DFT results

formula & system & functional & net Bader charge of the boron atom in the ground state [e] & QTAIM charge of B in the presence of the core hole, including the hole's charge [e] & adsorbate's uptake of Bader electrons in response to core ionisation (overstates the charge transfer) \\
\hline
clean m-HfO2(-111) & B atom (bonded to 3 Cl, and to O of the surface) of intact adsorbed BCl3, adsorbate coverage of 0.76 per nm² & r2SCAN on r2SCAN+rVV10 geometries & 2.12 & 1.11 & 0.48 \\